At the HSE06 on r²SCAN geometries level, a Ga atom (bonded to 5 O; 3.46 Å from the defect) at an O vacancy holding one H (charge -1; as H on metal; the missing O was bonded to 1 In and 2 Ga; nearest metals Ga at 1.6 Å, Ga at 2.0 Å, In at 2.2 Å, Ga at 3.3 Å and Ga at 3.3 Å) in amorphous In-Ga oxide (In:Ga = 1:5) (remark: such values missed their lab check; a learned potential made the glass; metals trap two of the electrons, and in HSE06 such forms are almost never as stable as charge +1) shows a ⁷¹Ga quadrupole coupling C_Q (eQV_zz/h) of -13.2 MHz.